r2SCAN run on Cd-Y-Pt-Cu compound Cd3Y3PtCu2 (P-62m) finished: formation energy = -0.50 eV/atom
HSE06 run on La-Al compound La3Al4 (Immm) finished: formation energy = -0.50 eV/atom
SG4 run on hafnium tantalum niobium nitride (Hf4Ta3NbN4) (I4mm) finished: formation energy = -1.22 eV/atom
r2SCAN+SOC run on niobium tungsten silicide (Nb2WSi6) (C222) (remark: doubtful: it includes the strain energy of another functional's geometry) finished: formation energy = -0.43 eV/atom
HSE06 run on Mg-Au-Zn compound MgAuZn2 (I-4m2) (remark: doubtful: it includes the strain energy of another functional's geometry) finished: formation energy = -0.25 eV/atom
SevenNet-0 (machine-learned potential) run on Bi3Se3O (P63/m) finished: formation energy = -0.49 eV/atom
rVV10 run on Ti2ZrMoTe8 (P2/m), sheet, 1 layer (remark: not the ground state) finished: formation energy = -0.40 eV/atom
r2SCAN run on cesium iridium oxide (Cs4IrO4) (C2/m) finished: formation energy = -1.36 eV/atom